{"formula": "O6SeSr3", "sg": "R-3", "case": "on the lattice of Ba3SeO6", "xc": "r2SCAN0", "computed Eg [eV]": 4.7}
{"formula": "Au2HfPt", "sg": "P4/mmm", "xc": "DFT-HSE06", "computed Eg [eV]": 0.0}
{"formula": "Cl4Zr", "sg": "I-42m", "xc": "HSE06+D3", "computed Eg [eV]": 5.8}
{"formula": "CaZn3SeTe3", "sg": "R3m", "case": "at 4 GPa", "xc": "DFT (LDA)", "computed Eg [eV]": 1.6}
{"formula": "PdCuGa2", "sg": "P4/mmm", "xc": "AM05", "computed Eg [eV]": 0.0}
{"formula": "In2Ni3Se2 shandite", "case": "-2.25% biaxial strain in the (11-20) plane, other dimensions held", "xc": "DFT-HSE06", "computed Eg [eV]": 0.0}
{"formula": "BNaO2", "sg": "Cmc2_1", "case": "+3% uniaxial strain along [010], other dimensions held", "xc": "vdW-DF3-opt2", "computed Eg [eV]": 4.0}
{"formula": "N2Zr3", "sg": "R-3c", "xc": "DFT-HSE06", "computed Eg [eV]": 0.0}
{"formula": "AuLiScTl", "sg": "F-43m", "xc": "QSGW", "computed Eg [eV]": 0.3}
{"formula": "In3Al3P5Sb", "sg": "Cm", "xc": "PBEsol+D3", "computed Eg [eV]": 0.8}
{"formula": "ordered In1.5Al0.5O3", "sg": "P-6m2", "case": "+1.6% uniaxial strain along [11-20], other dimensions held", "xc": "GW (G₀W₀@HSE06)", "computed Eg [eV]": 3.2}
{"formula": "SeZn", "sg": "P4_2/mnm", "xc": "r2SCANh", "computed Eg [eV]": 2.6, "expt.": "SeZn (zincblende, F-43m): band gap 2.7 eV (298 K)"}
{"formula": "BaO", "sg": "P6_3/m", "xc": "evGW0@PBEsol", "computed Eg [eV]": 2.9, "expt.": "BaO (NaCl structure, Fm-3m): band gap 3.98 eV (2 K, direct, at X)"}
{"formula": "GaLaSe2", "sg": "P2_1/m", "xc": "DFT (LDA)", "computed Eg [eV]": 1.3}
{"formula": "AgAs4Au2Ba4Cu", "sg": "Imm2", "xc": "DFT-HSE06", "computed Eg [eV]": 0.0}
{"formula": "Ca2CdAsSb", "sg": "Cmc21", "xc": "DFT (LDA)", "computed Eg [eV]": 0.8}
{"formula": "As4O2S2TeSe", "sg": "Cm", "xc": "LMBJ", "computed Eg [eV]": 1.4}
{"formula": "CoIrGe2", "sg": "Pmn21", "case": "-2% uniaxial strain along [010]", "xc": "DFT-HSE06", "remark": "doubtful: it relaxed to a cell whose proportions differ from the given one's by over 8%", "computed Eg [eV]": 0.0}
{"formula": "ordered Ga0.5Al0.5P0.75As0.25", "sg": "Fmm2", "xc": "DFT-PBEsol", "computed Eg [eV]": 1.3}
{"formula": "CdO", "sg": "F-43m", "case": "at 12 GPa", "xc": "TPSSh", "computed Eg [eV]": 0.4, "expt.": "CdO (Fm-3m): optical gap 2.29 eV (polycrystal, direct, Burstein-shifted, electron concentration 0.9 to 1.6e20 cm-3, photocurrent quantum yield spectra)"}
{"formula": "CuMg3Sc4", "sg": "P4/mmm", "xc": "SOGGA11", "computed Eg [eV]": 0.0}
{"formula": "Pt2Ti", "sg": "I4/mmm", "xc": "DFT-PBEsol", "computed Eg [eV]": 0.0}
{"formula": "Mo2Ru4Si5Ti", "sg": "I4/mmm", "xc": "HISS", "computed Eg [eV]": 0.0}
{"formula": "AuPb", "sg": "P21/m", "xc": "WC", "computed Eg [eV]": 0.0}
{"formula": "Cd2MgSSeTe", "sg": "Cm", "xc": "RS-DDH", "computed Eg [eV]": 2.2}
{"formula": "Ag4MgSn", "sg": "F-43m", "case": "on the lattice of MgCu4Sn", "xc": "rSCAN", "computed Eg [eV]": 0.0}
{"formula": "CdCu2Zr", "sg": "Fm-3m", "case": "on the lattice of ZrCu2Ga", "xc": "rMS-RPBEl", "computed Eg [eV]": 0.0}
{"formula": "AsCu4", "sg": "I4/m", "case": "+2.4% uniaxial strain along [110]", "xc": "DFT-HSE06", "computed Eg [eV]": 0.0}
{"formula": "HfSnS4", "sg": "P-3m1", "xc": "HSE06+D3(BJ)", "computed Eg [eV]": 1.9}
{"formula": "In4AsPBi2", "sg": "I-4", "case": "-0.75% biaxial strain in the (001) plane", "xc": "sX-LDA", "computed Eg [eV]": 0.0}
{"formula": "Ag2AlAu2", "sg": "I4/mmm", "case": "on the lattice of Pd2Ag2Al", "xc": "DFT-HSE06", "computed Eg [eV]": 0.0}
{"formula": "Cd4Hg3S6Se", "sg": "R3m", "case": "at 1 GPa", "xc": "DFT-r2SCAN", "computed Eg [eV]": 0.2}